We ran PBEsol on YCuSe2 in C2/m and found that its formation energy from the elements is -1.25 eV/atom. We ran PET-OMAD-S (machine-learned potential) on Mg2ScPd3 in P4/mmm (-1.5% uniaxial deformation along [110]) and found that its softest optical mode frequency at q = 0 (negative if unstable) is 86.62 cm⁻¹. When TiIn3N4 in Pm is calculated with r2SCAN, the formation energy from the elements is -0.39 eV/atom. When Hf2CrIn in P4/mmm is calculated with PBEsol (remark: doubtful: differences from other cells or methods may come from unequal k-meshes, smearings or other settings), the softest optical mode frequency at q = 0 (negative if unstable) is 84.91 cm⁻¹.